First-principles data

Calculations on a Ga atom (bonded to 4 O at 1.83 to 1.91 Å) in amorphous InGaZnO4 cooled from the melt at 270 K/ps (defect-free quenched configuration #2) with DFT-r2SCAN (remark: such values missed their lab check; a learned potential made the glass) yield a ⁷¹Ga C_Q of 14.0 MHz and a quadrupolar asymmetry parameter η_Q of 0.67.